[HSE06+D3(BJ)] near-interface O dangling bond bonded to three Hf for a-HfO2 on 1L-WS2, 1.8 Å into the amorphous HfO2 from interface 1, total charge 0, reaction: O-H + H′2 → O-H′ + HH′ (remark: one path at one site in one model; an end point may not be fully relaxed; not checked against measurements): energy of the final state with respect to the neutral passivated site alone and a free H2 molecule = -0.07 eV